DFT results

Task: estimate the r²SCAN+rVV10 result for the reaction O-H* + Ru(EtCp)2 → O-Ru(EtCp)* + EtCpH (Ru(EtCp)2 = bis(ethylcyclopentadienyl)ruthenium) at a full inhibitor layer of tris(dimethylamino)(methyl)silane (bound by SiMe(NMe2)3 + H* → SiC5H15N2* + C2H7N; 1.4 per nm²), less one molecule per cell, on amorphous SiO2 with 4.1 OH per nm² (1.45 nm² cell) (remark: one patch of a glass that a learned potential made; the slab has a lower form).
Answer: reacting H–C bond distance at the saddle point 1.43 Å, reacting Ru–O bond distance at the saddle point 2.25 Å, reacting O–H bond distance at the saddle point 1.18 Å, shortest of the 5 reacting Ru–C distances at the transition state 2.25 Å and maximum reacting Ru-C separation at the transition state among 5 2.97 Å